According to PBE against the same mixture, K$_{4}$PbF$_{6}$ (potassium lead fluoride) (R$\bar{3}$c) (compare: mixture) has an energy in PBE above the mixture of its competing phases of 42 meV per atom.
According to PBE against the same mixture, ErOs$_{3}$B$_{2}$ (erbium osmium boride) (P6/mmm) (compare: mixture) has an energy in PBE above the mixture of its competing phases of 46 meV per atom.
At the PBE against the same mixture level, LiZn2GaO4 (Pc) (compare: mixture) shows an energy in PBE above the mixture of its competing phases of 2 meV per atom.
According to PBE against the same mixture, BeUO4 (Cmcm) (compare: mixture) has an energy in PBE above the mixture of its competing phases of 44 meV per atom.